Simulation summary

ZnCu2Ti (Fm-3m, No. 225), at the lattice parameters of ZrCu2Zn by PBEsol -> density of states N(E) averaged over approximately EF ± 0.2 eV 0.477 states/eV per atom, average electron speed at the Fermi level 4.103 10⁵ m/s, GH 39.55 GPa, E_Hill 102.7 GPa, C11 105.8 GPa, C12 74.59 GPa
BiZr4Ti4Sb3 (Amm2, No. 38) by LDA -> density of states N(E) averaged over approximately EF ± 0.4 eV 0.995 states/eV per atom
Ir2CoScB2 (Cccm, No. 66), -2% (010) biaxial strain by PET-OMat-S (machine-learned potential) -> E_strain 14.08 meV atom⁻¹, average in-plane stress (tensile positive) -9.279 GPa
Sc2C (discandium carbide) (R-3m, No. 166), at the lattice parameters of Y2C by HSE06 -> calculated energy gap 0.00 eV